According to DFT (PBEsol), tetragonal ZnSn2O3 [No. 129] (remark: doubtful: it includes the strain energy of another functional's geometry) has a formation energy per atom of -1.25 eV atom⁻¹.

At the DFT (PBEsol) level, a sheet of Pd5AlI2 (+0.75% uniaxial strain in its plane, at right angles to a shortest lattice vector) shows an electron work function of 4.31 eV.